## amorphous Al2O3 with 7.2 OH per nm², reaction C8H11O2Si* + H* → C6H6 + C2H6O2Si* at a full inhibitor layer of trimethoxy(phenyl)silane (bound by SiPh(OMe)3 + H* → SiC8H11O2* + CH4O; 1.8 per nm²), 1.11 nm² cell
transition-state theory on r2SCAN+rVV10 results
remark: this method missed its lab check on layers' densities and losses; one patch of a glass that a learned potential made; the slab has a lower form; with estimated vibrations
log10 of the forward pre-exponential factor (in s⁻¹) at 250 °C: 12.7
lg(k_forward/s⁻¹) at 250 °C: -1.3

## bare C54-TiSi2(001), reaction C2H5O* → C2H5* + O* at a full inhibitor layer of ethanol (bound by EtOH → C2H5O* + H*; 5.1 per nm²), 1.57 nm² cell
transition-state theory on r2SCAN+rVV10 results
remark: this method missed its lab check on layers' densities and losses; a lower path may exist; other bonds change too; the slab has a lower form; with estimated vibrations
log10 of the forward pre-exponential factor (in s⁻¹) at 250 °C: 13.7
lg(k_forward/s⁻¹) at 250 °C: -1.9

## pristine (100) surface of TiN, reaction PC4H10O3* → C4H8 + PH2O3* at a full inhibitor layer of butylphosphonic acid (bound by BuPO3H2 → PC4H10O3* + ½ H2; 5.6 per nm²), 1.78 nm² supercell
transition-state theory on r2SCAN+rVV10 results
remark: this method missed its lab check on layers' densities and losses; other bonds change too; the saddle may be that of another motion; with estimated vibrations
log10 of the forward pre-exponential factor (in s⁻¹) at 250 °C: 13.3
lg(k_forward/s⁻¹) at 250 °C: -30.3

## amorphous HfO2 with 6.7 OH per nm², reaction C6H5FN* + H* → FC6H4NH2 at a full inhibitor layer of FC6H4NH2 (bound by FC6H4NH2 + OH* → C6H5NF* + H2O; 3.3 per nm²), 1.19 nm² cell
transition-state theory on r2SCAN+rVV10 results
remark: this method missed its lab check on layers' densities and losses; one patch of a glass that a learned potential made; with estimated vibrations
log10 of the forward pre-exponential factor (in s⁻¹) at 250 °C: 13.3
lg(k_forward/s⁻¹) at 250 °C: 3.1